the reaction SiCl2F* → SiCl2* + F* on Si-terminated PtSi(011) (axes b < a < c); r2SCAN+rVV10//rev-vdW-DF2 (remark: not checked against measurements); ΔE$_{rxn}$ (species adsorbed separately): -0.21 eV